Within HSE06 hybrid DFT, MnPd2Pt2Zn3 [Pmmm] is found to have a Voigt-Reuss-Hill Poisson ratio ν_VRH of 0.319, a polycrystalline longitudinal sound velocity of 4.490 km s⁻¹, a polycrystalline transverse sound velocity of 2.317 km s⁻¹ and a θD from the mean sound velocity of 316.7 K.